DFT results

InN:Te (P6_3mc, N_Te = 8.9×10²⁰ cm⁻³, substitutional on 2.78% of the N sublattice), regularly spaced neutral dopants, constrained to the pristine r2SCAN cell, no SO coupling by TASK on r²SCAN geometries (remark: the same calculation in HSE06 missed its lab check) => band-filling shift of the absorption edge for as many electrons in the rigid bands of the dopant-free host 1.693 eV, rigid-band electron optical effective mass of the undoped host at equal carrier density 0.390 m_0, rigid-band unscreened plasma energy of the pristine host at equal electron density 1.77 eV
ZnO (P63mc) with V on 6.25% of the Zn sites (2.6×10²¹ cm⁻³), periodic array of neutral dopants, at the undoped r2SCAN lattice, no spin-orbit coupling by r2SCAN (remark: the same calculation in HSE06 missed its lab check) => band-filling shift of the absorption edge for as many electrons in the rigid bands of the dopant-free host 1.998 eV, rigid-band electron optical effective mass of the undoped host at equal carrier density 0.584 m_0, rigid-band unscreened plasma energy of the pristine host at equal electron density 2.50 eV
GaSb (F-43m) with Zn on 6.25% of the Ga sites (1.1×10²¹ cm⁻³), periodic array of neutral dopants, at the undoped r2SCAN+rVV10 lattice, no spin-orbit coupling by HSE06 on r²SCAN geometries (remark: this method missed its lab check) => Burstein–Moss shift ΔEBM (undoped host, rigid bands, same hole concentration) 0.694 eV, conductivity effective mass of the undoped host with the same number of holes in the rigid-band model 0.349 m_0, unscreened plasma energy Ep for an equal density of holes in the frozen band structure of the undoped crystal 2.08 eV
InGaZnO4 (R3m) with Zr on 4% of the Zn sites (4.9×10²⁰ cm⁻³), crystal with Ga and Zn in separate layers, periodic array of neutral dopants, at the undoped r2SCAN lattice, no spin-orbit coupling by TASK on r²SCAN geometries (remark: the same calculation in HSE06 missed its lab check) => band-filling shift of the absorption edge for as many electrons in the rigid bands of the dopant-free host 1.058 eV, rigid-band electron optical effective mass of the undoped host at equal carrier density 0.424 m_0, rigid-band unscreened plasma energy of the pristine host at equal electron density 1.79 eV
Sn-substituted GaSb (F-43m, Ga-site dopant fraction 6.25%, dopant concentration 1.1×10²¹ cm⁻³), ordered doping with neutral centers, lattice parameters constrained to undoped r2SCAN+rVV10 values, excluding spin-orbit coupling by HSE06 on r²SCAN geometries (remark: this method missed its lab check; the sampled k-points may miss some valleys) => blue shift of the absorption edge of the undoped host at the same electron concentration in jellium 0.650 eV, m*e,opt of the undoped host at matched carrier density with jellium compensation 0.201 m_0, unscreened ħω_p (undoped host, same electron count, jellium background) 2.75 eV
Ca-substituted InSb (F-43m, 3.12% Ca occupancy on the In site, 4.5×10²⁰ cm⁻³), ordered doping with neutral centers, lattice parameters constrained to undoped r2SCAN+rVV10 values, excluding spin-orbit coupling by r2SCAN (remark: the same calculation in HSE06 missed its lab check) => Burstein–Moss shift ΔEBM (undoped host, rigid bands, same hole concentration) 0.404 eV, conductivity effective mass of the undoped host with the same number of holes in the rigid-band model 0.375 m_0, unscreened plasma energy Ep for an equal density of holes in the frozen band structure of the undoped crystal 1.29 eV
C-substituted GaSb (F-43m, 3.12% C occupancy on the Sb site, 5.5×10²⁰ cm⁻³), ordered doping with neutral centers, lattice parameters constrained to undoped r2SCAN+rVV10 values, excluding spin-orbit coupling by LAK on r²SCAN geometries (remark: the same calculation in HSE06 missed its lab check) => Burstein–Moss shift ΔEBM (undoped host, rigid bands, same hole concentration) 0.471 eV, conductivity effective mass of the undoped host with the same number of holes in the rigid-band model 0.325 m_0, unscreened plasma energy Ep for an equal density of holes in the frozen band structure of the undoped crystal 1.53 eV
Hf_Zn-doped Zn2SnO4 (P4122) at 6.25% site fraction, 1.5×10²¹ Hf/cm³, periodic supercell, dopant charge state q = 0, site next to 6 O, undoped r2SCAN cell parameters, site point group 2, SOC not included by HSE06 on r²SCAN geometries (remark: this method missed its lab check; another form is close in energy, and other methods may prefer it) => band-filling shift of the absorption edge for as many electrons in the rigid bands of the dopant-free host 1.940 eV, rigid-band electron optical effective mass of the undoped host at equal carrier density 0.567 m_0, rigid-band unscreened plasma energy of the pristine host at equal electron density 2.74 eV
CdSe:Al (wurtzite, P63mc) with Al_Cd on 6.25% of the Cd sublattice, 1.1×10²¹ cm⁻³, ordered doping with neutral centers, lattice parameters constrained to undoped r2SCAN+rVV10 values, excluding spin-orbit coupling by r2SCAN (remark: the same calculation in HSE06 missed its lab check) => band-filling shift of the absorption edge for as many electrons in the rigid bands of the dopant-free host 1.556 eV, rigid-band electron optical effective mass of the undoped host at equal carrier density 0.470 m_0, rigid-band unscreened plasma energy of the pristine host at equal electron density 1.80 eV
GaAlAs2:Zn (P-4m2, 12.5% of Ga sites, [Zn] = 1.4×10²¹ cm⁻³), non-SOC calculation, ordered alloy host at its undoped r2SCAN lattice constants, periodic neutral impurity array by r2SCAN (remark: the same calculation in HSE06 missed its lab check) => Burstein–Moss shift ΔEBM (undoped host, rigid bands, same hole concentration) 0.392 eV, conductivity effective mass of the undoped host with the same number of holes in the rigid-band model 0.510 m_0, unscreened plasma energy Ep for an equal density of holes in the frozen band structure of the undoped crystal 1.92 eV
Si-substituted InSb (F-43m, 6.25% Si occupancy on the In site, 9.0×10²⁰ cm⁻³), ordered doping with neutral centers, lattice parameters constrained to undoped r2SCAN+rVV10 values, excluding spin-orbit coupling by r2SCAN (remark: the same calculation in HSE06 missed its lab check; the sampled k-points may miss some valleys) => blue shift of the absorption edge of the undoped host at the same electron concentration in jellium 1.145 eV, m*e,opt of the undoped host at matched carrier density with jellium compensation 0.204 m_0, unscreened ħω_p (undoped host, same electron count, jellium background) 2.47 eV
P-substituted CdTe (F-43m, 6.25% P occupancy on the Te site, 9.0×10²⁰ cm⁻³), ordered doping with neutral centers, lattice parameters constrained to undoped r2SCAN+rVV10 values, excluding spin-orbit coupling by r2SCAN (remark: the same calculation in HSE06 missed its lab check) => Burstein–Moss shift ΔEBM (undoped host, rigid bands, same hole concentration) 0.386 eV, conductivity effective mass of the undoped host with the same number of holes in the rigid-band model 0.637 m_0, unscreened plasma energy Ep for an equal density of holes in the frozen band structure of the undoped crystal 1.40 eV
hexagonal wurtzite CdSe (P6₃mc) containing 2.4×10²⁰ I per cm³ on Se sites, 1.39% of them, ordered doping with neutral centers, lattice parameters constrained to undoped r2SCAN+rVV10 values, excluding spin-orbit coupling by LAK on r²SCAN geometries (remark: the same calculation in HSE06 missed its lab check) => band-filling shift of the absorption edge for as many electrons in the rigid bands of the dopant-free host 0.829 eV, rigid-band electron optical effective mass of the undoped host at equal carrier density 0.269 m_0, rigid-band unscreened plasma energy of the pristine host at equal electron density 1.12 eV
In2O3 (cubic, Ia-3) with a substitutional Te content of 9.5×10²⁰/cm³ (3.12% of In lattice sites), periodic supercell, dopant charge state q = 0, site next to 6 O, undoped r2SCAN cell parameters, site point group 3, SOC not included by LAK on r²SCAN geometries (remark: the same calculation in HSE06 missed its lab check; another form is close in energy, and other methods may prefer it) => band-filling shift of the absorption edge for as many electrons in the rigid bands of the dopant-free host 1.184 eV, rigid-band electron optical effective mass of the undoped host at equal carrier density 0.392 m_0, rigid-band unscreened plasma energy of the pristine host at equal electron density 1.83 eV
I-substituted ZnTe (F-43m, Te-site dopant fraction 6.25%, dopant concentration 1.1×10²¹ cm⁻³), ordered doping with neutral centers, lattice parameters constrained to undoped r2SCAN+rVV10 values, excluding spin-orbit coupling by LAK on r²SCAN geometries (remark: the same calculation in HSE06 missed its lab check; the sampled k-points may miss some valleys) => blue shift of the absorption edge of the undoped host at the same electron concentration in jellium 0.624 eV, m*e,opt of the undoped host at matched carrier density with jellium compensation 0.290 m_0, unscreened ħω_p (undoped host, same electron count, jellium background) 2.30 eV
MgZnO2:Al (space group Pmc2₁) with Al substituting 6.25% of Zn, [Al_Zn] = 1.3×10²¹ cm⁻³, non-SOC calculation, ordered alloy host at its undoped r2SCAN lattice constants, periodic neutral impurity array by HSE06 on r²SCAN geometries (remark: this method missed its lab check) => band-filling shift of the absorption edge for as many electrons in the rigid bands of the dopant-free host 1.117 eV, rigid-band electron optical effective mass of the undoped host at equal carrier density 0.488 m_0, rigid-band unscreened plasma energy of the pristine host at equal electron density 1.93 eV